BaFeTeO6 (No. 149), neutral O vacancy defect, 27-atom cell, from the pure elements; GGA-PBEsol (remark: doubtful); formation energy: 3.45 eV
ScInAl2N4 (Pmm2), neutral N vacancy (site 1 of 4), 32-atom cell, from the pure elements; GGA-PBEsol; formation energy: 3.13 eV